Calculations on zinc-blende GaN (F-43m) (+1.5% uniaxial strain along [111]) with GW (G0W0@PBE) yield a calculated direct band gap of 2.452 eV. Experimentally, unstrained GaN (cubic, F-43m) has a band gap of 3.3 eV.
Calculations on yttrium manganese oxide (Y2Mn2O7) (No. 227) with GGA-PBEsol yield a heat of formation of -2.73 eV per atom.